Computed values

ordered TiGa0.5Al0.5 [P4/mmm], (221)-oriented surface | r²SCAN | surface energy: 2.00 J/m2
CHA-type silicon dioxide, (10-11)-oriented surface | r²SCAN | surface energy: 1.02 J/m2 [measured: SiO2 (quartz, P3121): surface energy 0.41 J/m² ((10-11) face)]
BaMgSb (barium magnesium antimonide) [P4/nmm], (113)-oriented surface | r²SCAN | surface energy: 0.42 J/m2
Nb2ZnN (niobium zinc nitride) [Cmcm], (150)-oriented surface | r²SCAN | surface energy: 1.77 J/m2